[DFT-r2SCAN] MnPt5Bi (P4/mmm): per-atom electron population of the occupied Mn(3d) states = 5.5, occupied Mn 3d band center relative to the Fermi level = -2.85 eV, per-atom electron population of the occupied Pt(5d) states = 9.0, occupied Pt 5d band center relative to the Fermi level = -3.22 eV, per-atom electron population of the occupied Bi(6s) states = 1.8, occupied Bi 6s band center relative to the Fermi level = -11.49 eV
[r2SCAN+rVV10] Rb3Ba2UTe6 (C2/m): hole mass along the a-axis = 1.3 m_e, effective hole mass parallel to b = 1.9 m_e, effective hole mass along the ab-plane normal = 11 m_e
[DFT-r2SCAN] KNaMoO4 (P21/m): distance to the convex hull = 58 meV/atom, cohesive energy E_c = 4.91 eV/atom, crystal density = 2.95 g/cc
[DFT-r2SCAN] Pd6Ca2SiB (R-3m, rhombohedral): per-atom electron population of the occupied Pd(4d) states = 9.4, occupied Pd 4d band center relative to the Fermi level = -3.26 eV, per-atom electron population of the occupied Si(3p) states = 3.1, occupied Si 3p band center relative to the Fermi level = -3.50 eV, per-atom electron population of the occupied B(2p) states = 2.5, occupied B 2p band center relative to the Fermi level = -4.31 eV
[r2SCAN+rVV10] C13H17NO3 (P-1, triclinic): energy offset between the first and second valence bands = 0.02 eV
[r2SCAN+rVV10 shifted to the HSE06 gap] C11H11FN2OS (P-1, triclinic): refractive index at 589 nm in a direction 48° from the b axis = 1.75, refractive index at 589 nm at 8° to the c axis = 1.77, 589 nm refractive index along an indicatrix axis inclined at 30° to a = 1.89
[r2SCAN+rVV10] C12H8N2O7S (Cc, monoclinic): m_e* = 9.80 m_e
[DFT-r2SCAN] VRuRh (P63/mmc): DOS(E_F) = 0.57 per eV per atom
[DFT-r2SCAN] Ga5PtPdSr (Imm2, orthorhombic): ⟨V_Bader⟩(Sr) = 18.9 Å^3, ⟨V_Bader⟩(Pd) = 21.6 Å^3, ⟨V_Bader⟩(Pt) = 24.7 Å^3, ⟨V_Bader⟩(Ga) = 17.1 Å^3
[r2SCAN shifted to the HSE06 gap] Ba3As2P4O16 (C2/c): static refractive index n(0) = 1.70, optical dielectric constant = 2.89, refractive index at a wavelength of 589 nm = 1.72, birefringence Δn at long wavelengths = 0.033, Δn at 589 nm = 0.037, Abbe's number = 56
[r2SCAN+rVV10] HfYSr2As4 (P2/m, monoclinic): CIE 1976 lightness = 65, CIE a* = -3, b* = 5, colour coordinate C* (CIELAB) = 6
[DFT-HSE06] IrMgNaH6 (P-43m, cubic): computed direct band gap = 5.04 eV, computed E_gap with SO coupling = 4.66 eV, computed direct band gap with SOC = 4.84 eV
[DFT-r2SCAN] Au2Cu3Sr (P6/mmm, hexagonal): reflectance at a wavelength of 450 nm = 51 %, reflectance at a wavelength of 550 nm = 58 %, reflectance at a wavelength of 633 nm = 65 %, reflectance at a wavelength of 650 nm = 67 %
[r2SCAN+U] Cr2P5O16 (P2/c, monoclinic): shortest P–O bond length = 1.49 Å, shortest Cr–O bond length = 1.89 Å
[DFT-r2SCAN] Rh4Mg3Th (R-3m, rhombohedral): per-atom electron population of the occupied Th(6d) states = 3.0, occupied Th 6d band center relative to the Fermi level = -3.29 eV, per-atom electron population of the occupied Th(5f) states = 0.8, occupied Th 5f band center relative to the Fermi level = -2.29 eV, per-atom electron population of the occupied Rh(4d) states = 8.6, occupied Rh 4d band center relative to the Fermi level = -2.35 eV
[DFT-r2SCAN] Ca2YIn2 (P4/mbm): volume per atom = 30.6 Å3/atom
[r2SCAN+U] PuNiBa2O6 (Fm-3m, cubic): per-atom electron population of the occupied Pu(5f) states = 4.8, VBM-referenced center of mass of the occupied Pu 5f partial DOS = -2.27 eV, per-atom electron population of the occupied O(2p) states = 4.9, VBM-referenced center of mass of the occupied O 2p partial DOS = -2.71 eV
[DFT-r2SCAN] Y2Pd3Ag4 (C2/m): ω_p = 4.35 eV, rms electron group velocity at E_F = 5.77 ×10⁵ m/s, figure of merit ρ_0λ = 15.9 ×10⁻¹⁶ Ω m², ħω_p,min = 4.05 eV, Drude plasma energy (maximum over directions) = 4.54 eV, ρ_0λ along the best axis = 14.9 ×10⁻¹⁶ Ω m²
[DFT-r2SCAN] V3Mn4Co (P4/mmm): CIE 1976 lightness = 76, CIE a* = 0.00, b* = -3, colour coordinate C* (CIELAB) = 3
[DFT-HSE06] InAs2Se6 (C2/c, monoclinic): computed E_gap with SO coupling = 0.00 eV
[r2SCAN+rVV10] Na4Er3TmSe8 (R-3m) (remark: 4f levels left out): computed E_g = 2.22 eV
[r2SCAN+U shifted to the HSE06 gap] SrFeO3 (C2221): computed onset energy in excess of the band gap E_g = 0.02 eV, direct absorption onset at α = 10 μm⁻¹ = 1.06 eV, absorption coefficient at 589 nm from direct transitions = 19 per μm, η_max of an ideal 0.5 μm thick solar cell (direct transitions only) = 30.8 %
[DFT-r2SCAN] Ga4RhSr (Pmma, orthorhombic): formation enthalpy = -0.56 eV/atom
[r2SCAN+U] Zr2AmCeO7 (Imma, orthorhombic): electron density-of-states effective mass = 9.7 m_e, conduction band effective density of states N_c at 300 K = 7.5e+20 cm^-3, energy offset of the next same-spin conduction band = 0.00 eV, ΔE from CBM to opposite-spin CBM = 1.33 eV, hole eff. mass = 23 m_e, m_h* (DOS) = 10 m_e